DFT results

| compound | symmetry | case | theory | ν_H | polycrystalline longitudinal sound velocity [km/s] | S-wave velocity of the polycrystalline material [km/s] | elastic Debye temperature θ_D [K] |
|---|---|---|---|---|---|---|---|
| Nb3Ru2Mo4 | P-3m1 | - | r2SCAN | 0.327 | 6.097 | 3.095 | 411.1 |
| BaTiS3 | Pm-3m | - | r2SCAN | 0.274 | 5.734 | 3.200 | 376.3 |
| Sr2CuSb | Fm-3m | constrained to the Sr2AuSb lattice | WC | 0.238 | 3.607 | 2.115 | 226.3 |
| KB6 | Pm-3m | - | LDA | 0.198 | 10.88 | 6.676 | 1009 |